DFT-HSE06 predicts that TiNi3Si8 (R-3m) has a N(E) within ~0.4 eV of EF of 0.298 states/eV per atom. DFT-HSE06 gives a neutral rhodium vacancy in CoRhTi4 (P4/mmm) (24 atoms/cell) a N(E) within ~0.4 eV of EF of 0.534 states/eV per atom, a spin polarization around the Fermi energy of 10.67 % and a maximum site-projected spin moment of 1.569 Bohr magnetons. DFT-r2SCAN predicts that a neutral rhodium-on-magnesium antisite defect in BMgPtRh2 (P4/mmm) (30 atoms/cell) has a N(E) within ~0.4 eV of EF of 0.703 states/eV per atom. r2SCAN+rVV10 predicts that a gold dopant on a silver site in AgGa2PtSr (Cmme) (substitution level 1/6) has a N(E) within ~0.4 eV of EF of 0.492 states/eV per atom.